DFT results

Formula, Space group, Case, Theory, Remark, Result
KNaGeF6, F-43m, "(110) surface, 5.9 Å film", PET-MAD-S 1.6 (machine-learned potential), -, E_surf 0.39 J/m²
PtCuAl3, P3m1, -, EAM (force field), doubtful: it relaxed to a cell whose proportions differ from the given one's by over 8%, atomic volume 15.8 Å3/atom